Pb1 Sn2 Ta9 (space group No. 12)
functional: PBEsol
mean interatomic distance between tin and its 12 nearest neighbouring atoms: 2.976 Å
mean interatomic distance between lead and its 12 nearest neighbouring atoms: 2.990 Å